Computed values

A Bi-on-W substitution (Bi_W) in 2H-Se2W was studied in HSE06 (remark: spin-orbit coupling matters here, and is left out; a lower state may be missing; this method missed its lab check), where its acceptor level (0/-1) above E_v equals 0.54 eV and its acceptor level (0/-1) below E_c equals 0.97 eV.

An As interstitial (As_i) in alpha-GeTe was studied in HSE06 (remark: a lower state may be missing; spin-orbit coupling matters here, and is left out; may be too deep; this method missed its lab check), where its acceptor level (0/-1) above E_v equals 0.26 eV and its acceptor level (0/-1) below E_c equals 0.47 eV.

Within DD-RSH-CAM, a Na-on-In substitution (Na_In) in zincblende InP [F-43m, No. 216] is found to have a double acceptor level (-1/-2) above E_v of 0.62 eV and a double acceptor level (-1/-2) below E_c of 0.83 eV.

Zn on B's site in BN [F-43m] (in its lowest form at each charge) was studied in HSE06 (remark: not checked against measurements), where its donor level (+1/0) above E_v equals 0.08 eV, its pressure derivative of the (+1/0) level position above the valence-band maximum equals 0 meV/GPa and its pressure derivative of the (+1/0) level depth below the conduction-band minimum equals 3 meV/GPa.